formula & symmetry & functional & net magnetization [Bohr magnetons per atom] \\
\hline
C16H32CoN6O14 & P-1 & r2SCAN+rVV10 & 0.04 \\